Calculated properties

purple gold (AuAl2), Ag atom occupying an Au lattice site, site fraction 1/8 | SOGGA11 | substitutional energy 1.6 eV
monoclinic Si2CGe in Cm | PBEsol | near-Fermi-level density of states (DOS, window half-width ≈ 0.2 eV) 0.262 states/eV per atom | mean magnitude of the group velocity on the Fermi surface 5.919 10⁵ m/s
monoclinic LaMoO4 in C2/c, S atom occupying an O lattice site (4-fold site), site fraction 1/16 | r²SCAN | near-Fermi-level density of states (DOS, window half-width ≈ 0.4 eV) 0.153 states/eV per atom | spin polarisation of the electronic states near the Fermi level 91.92 % | total magnetization of the cell 4 μ_B | largest local magnetic moment (spin contribution) 0.538 μ_B
rhombohedral Ru5Co in R32 | PBEsol | lattice constant a 4.597 Å | cell length c 12.60 Å
rhombohedral YCd2BiO6 in R3 | TASK | calculated maximum bandgap in the neighbourhood of the Fermi energy 2.228 eV | calculated E_LUMO − E_HOMO 2.192 eV
NbMoS2Se2 in Pmm2, neutral O interstitial, 24-atom cell | r²SCAN | near-Fermi-level density of states (DOS, window half-width ≈ 0.4 eV) 0.411 states/eV per atom
HfTaMn2 in P4/mmm, Zr substituting for Hf, 1 in 8 | r²SCAN | substitutional energy 0.3 eV
orthorhombic MnB4 in Pnnm | HISS | near-Fermi-level density of states (DOS, window half-width ≈ 0.4 eV) 0.053 states/eV per atom | spin polarisation of the electronic states near the Fermi level -15.05 % | largest local magnetic moment (spin contribution) 0.792 μ_B